DFT results

amorphous Al$_{0.9}$Er$_{0.1}$O$_{1.5}$/GaN stack; r2SCAN with hybrid band edges (remark: a learned potential made the glass; 4f levels left out); barrier height for holes going from the semiconductor to the insulator: 1.46 eV
Zn$_{3}$Al gate electrode on amorphous Al$_{2}$O$_{3}$; r2SCAN with HSE06 band edges (remark: a learned potential made the glass; doubtful); p-type Schottky barrier: 4.64 eV
amorphous Sr$_{0.6}$P$_{0.4}$O$_{1.6}$/GaN stack; r2SCAN with hybrid band edges (remark: a learned potential made the glass); barrier height for holes going from the semiconductor to the insulator: 1.36 eV
Zr$_{3}$W gate electrode on amorphous SiO$_{2}$; r2SCAN with HSE06 band edges (remark: a learned potential made the glass; doubtful); p-type Schottky barrier: 5.65 eV
CaGa gate electrode on amorphous HfO$_{2}$; r2SCAN with HSE06 band edges (remark: a learned potential made the glass; doubtful); p-type Schottky barrier: 4.61 eV
FeZr gate electrode on amorphous HfO$_{2}$; r2SCAN with HSE06 band edges (remark: a learned potential made the glass; doubtful); p-type Schottky barrier: 4.31 eV
Al$_{3}$Ir gate electrode on amorphous Al$_{2}$O$_{3}$; r2SCAN with HSE06 band edges (remark: a learned potential made the glass; doubtful); p-type Schottky barrier: 4.65 eV
amorphous Al$_{0.8}$Ti$_{0.2}$O$_{1.6}$/GaN stack; r2SCAN with hybrid band edges (remark: a learned potential made the glass); barrier height for holes going from the semiconductor to the insulator: 1.33 eV
rhombohedral Bi$_{2}$Se$_{3}$(0001) with a cubic Ti$_{3}$AlC(100) overlayer; r2SCAN+rVV10 with HSE06 band edges (remark: this method failed a lab check: a barrier's change between two metals on one substrate); p-type Schottky barrier: 0.598 eV
Au$_{3}$Nb gate electrode on amorphous ZrO$_{2}$; r2SCAN with HSE06 band edges (remark: a learned potential made the glass; doubtful); p-type Schottky barrier: 3.41 eV
amorphous Al0.6Hf0.4O1.7 on GaN; r2SCAN with hybrid band edges (remark: a learned potential made the glass); barrier height for holes going from the semiconductor to the insulator: 1.29 eV
V gate electrode on amorphous ZrO$_{2}$; r2SCAN with HSE06 band edges (remark: a learned potential made the glass; doubtful); p-type Schottky barrier: 4.03 eV